First-principles data

zinc-blende GaAs in F-43m (+1.6% uniaxial strain along [110]) was studied in GFN1-xTB (tight binding), where its wavenumber of the lowest-lying optical phonon at the Brillouin zone centre (negative if imaginary) equals 206.3 cm^-1.

Zn4S3Se in #156 ((11-20) plane strained biaxially by +1.5%) was studied in GGA-PBEsol, where its wavenumber of the lowest-lying optical phonon at the Brillouin zone centre (negative if imaginary) equals 47.32 cm^-1, its average high-frequency dielectric constant equals 6.382 and its n∞ (orientational average) equals 2.526.

Ga3AlN4 in #156 ((0001) plane strained biaxially by +1%) was studied in GFN1-xTB (tight binding), where its wavenumber of the lowest-lying optical phonon at the Brillouin zone centre (negative if imaginary) equals 72.01 cm^-1.

Within GGA-PBEsol, rutile stannic oxide is found to have a wavenumber of the lowest-lying optical phonon at the Brillouin zone centre (negative if imaginary) of 103.2 cm^-1.

Within MACE-MPA-0 (machine-learned potential), 2H-gold is found to have a wavenumber of the lowest-lying optical phonon at the Brillouin zone centre (negative if imaginary) of 38.50 cm^-1.

L12 Fe3Ga was studied in PET-OMat-S (machine-learned potential), where its wavenumber of the lowest-lying optical phonon at the Brillouin zone centre (negative if imaginary) equals 180.9 cm^-1.

CdZnSc4O8 in #216 was studied in MACE-MPA-0+D3(BJ) (machine-learned potential), where its wavenumber of the lowest-lying optical phonon at the Brillouin zone centre (negative if imaginary) equals 113.0 cm^-1.

In2GaAlN4 in #82 ((001) plane strained biaxially by +1.5%) was studied in GGA-PBEsol, where its wavenumber of the lowest-lying optical phonon at the Brillouin zone centre (negative if imaginary) equals 145.0 cm^-1.